Calculated properties

When B on Si's site next to Si on N's site in β-Si3N4 [P63/m] (on the N site with 3 Si neighbours at a mean 1.73 Å, net spin 1 μB at charge +1 and 0 μB at charge 0) is calculated with DD-r2SCAN (remark: the same atoms are lower as another defect), the (+/0) donor level above the valence band is 2.26 eV and the (+/0) donor level below the conduction band is 4.69 eV.
We ran r²SCAN on a pair made of Ga incorporated on the Si sublattice and an O interstitial defect (Ga<sub>Si</sub>–O<sub>i</sub>) in 4H-SiC (in its lowest form at each charge) (remark: not checked against measurements) and found that its (+/0) donor level above the valence band is 0.14 eV, its linear pressure coefficient of ε(+1/0) − E<sub>VBM</sub> is 2 meV/GPa and its d(E<sub>C</sub> − E<sub>T</sub>)/dp, +1/0 level is 0 meV/GPa.
We ran r²SCAN on a pair made of P incorporated on the Si sublattice and a H interstitial defect (P<sub>Si</sub>–H<sub>i</sub>) in α-quartz SiO<sub>2</sub> [No. 154] (net spin 1 μB at charge -1 and 0 μB at charge -2, in a metastable form at charge -1) (remark: one charge is never the lowest (negative U); the pair isn't bound at some charges; this method missed its lab check) and found that its (−/2−) double acceptor level above the valence band is 4.07 eV and its (−/2−) double acceptor level below the conduction band is 2.54 eV.
We ran r2SCAN+rVV10 on r2SCAN geometries on interstitial Ga in amorphous Y<sub>2</sub>O<sub>3</sub> (mean over cells' lowest sites) (remark: not checked against measurements; a learned potential made the glass) and found that its (+/0) donor level above the valence band is 3.59 eV.
When Zn incorporated on the Y sublattice (Zn<sub>Y</sub>) in cubic Y<sub>2</sub>O<sub>3</sub> (on the Y site with 6 O neighbours at a mean 2.28 Å, net spin 1 μB at charge -2 and 0 μB at charge -3) is calculated with HISS (remark: it has rearranged away from the named sites; one charge is never the lowest (negative U); this method missed its lab check), the (2−/3−) triple acceptor level above the valence band is 5.91 eV and the (2−/3−) triple acceptor level below the conduction band is 0.51 eV.
We ran r2SCAN with HSE06 band edges on Pd incorporated on the Hf sublattice (Pd<sub>Hf</sub>) in HfZrO<sub>4</sub> [No. 4] (an ordered alloy) (remark: less sure for a partly filled d or f shell; the host's gap may be too narrow) and found that its (+/0) donor level above the valence band is 0.88 eV, its (+/0) donor level below the conduction band is 4.83 eV, its (0/−) acceptor level above the valence band is 2.12 eV, its (0/−) acceptor level below the conduction band is 3.59 eV, its (−/2−) double acceptor level above the valence band is 2.89 eV and its (−/2−) double acceptor level below the conduction band is 2.81 eV.
When a pair made of La incorporated on the Hf sublattice and a Cu interstitial defect (La<sub>Hf</sub>–Cu<sub>i</sub>) in baddeleyite-type HfO<sub>2</sub> (in its lowest form at each charge) is calculated with r²SCAN (remark: not checked against measurements), the (2+/+) double donor level above the valence band is 0.57 eV, the linear pressure coefficient of ε(+2/+1) − E<sub>VBM</sub> is -10 meV/GPa and the d(E<sub>C</sub> − E<sub>T</sub>)/dp, +2/+1 level is 15 meV/GPa.
When H incorporated on the Se sublattice (H<sub>Se</sub>) in Zn<sub>4</sub>SeS<sub>3</sub> [No. 215] (an ordered alloy) is calculated with r2SCAN with HSE06 band edges (remark: the host's gap may be too narrow; this method missed its lab check), the (+/−) transition level above the valence band is 2.23 eV and the (+/−) transition level below the conduction band is 0.80 eV.
When Ba incorporated on the Al sublattice (Ba<sub>Al</sub>) in GaAl<sub>7</sub>N<sub>8</sub> [No. 8] (an ordered alloy, on the 2a site with 4 N neighbours at a mean 1.90 Å) is calculated with DD-RSH-CAM (remark: a lower state may be missing; this method missed its lab check), the (0/−) acceptor level above the valence band is 2.23 eV and the (0/−) acceptor level below the conduction band is 3.76 eV.
We ran HISS on Ru on Zn's site in wurtzite ZnO [P63mc] (net spin 4 μB at charge +2 and 5 μB at charge +1, in a metastable form at charge +2) (remark: this method missed its lab check) and found that its (2+/+) double donor level above the valence band is 1.33 eV and its (2+/+) double donor level below the conduction band is 2.13 eV.
We ran HSE on Ir incorporated on the In sublattice (Ir<sub>In</sub>) in In<sub>3</sub>AlAs<sub>4</sub> [No. 215] (an ordered alloy) (remark: spin-orbit coupling matters here, and is left out; less sure for a partly filled d or f shell) and found that its (+/0) donor level above the valence band is 0.48 eV and its (+/0) donor level below the conduction band is 0.56 eV.
When Mo incorporated on the Ga sublattice (Mo<sub>Ga</sub>) in ZB GaAs (in its lowest form at each charge) is calculated with DD-r2SCAN (remark: the spin is unsure), the (+/0) donor level above the valence band is 0.88 eV, the linear pressure coefficient of ε(+1/0) − E<sub>VBM</sub> is -14 meV/GPa and the d(E<sub>C</sub> − E<sub>T</sub>)/dp, +1/0 level is 128 meV/GPa.
When 1T-PtSe<sub>2</sub> (monolayer, free-standing), defect: Cu adatom is calculated with HSE (remark: at one charge the adatom has sunk in, nearly as a split interstitial; such values missed their lab check), the (0/−) acceptor level above the valence band is 1.64 eV, the (0/−) acceptor level below the conduction band is 0.34 eV and the ε(0/-1) vs. vacuum is -4.49 eV.
We ran G₀W₀@r2SCAN + r2SCAN+rVV10 relaxation energies on Mo on Bi's site in rhombohedral Bi2Se3 [R-3m] (remark: spin-orbit coupling matters here, and is left out; less sure for a partly filled d or f shell; a charge may not be stable; not converged with the cell's size; not checked against measurements) and found that its (3+/2+) triple donor level above the valence band is 0.18 eV.
We ran r2SCAN+rVV10 with HSE06 band edges on Ta on Cd's site in Mg3CdTe4 [P-43m] (an ordered alloy) (remark: spin-orbit coupling matters here, and is left out; less sure for a partly filled d or f shell; a charge may not be stable; an unsure finite-size correction; the host's gap may be too narrow) and found that its (3+/2+) triple donor level above the valence band is 0.23 eV and its (3+/2+) triple donor level below the conduction band is 2.53 eV.
When a pair made of Y incorporated on the Al sublattice and an O monovacancy (Y<sub>Al</sub>–V<sub>O</sub>) in alpha-Al<sub>2</sub>O<sub>3</sub> [No. 167] (net spin 1 μB at charge +1 and 0 μB at charge 0) is calculated with DD-r2SCAN, the (+/0) donor level above the valence band is 5.51 eV and the (+/0) donor level below the conduction band is 4.64 eV.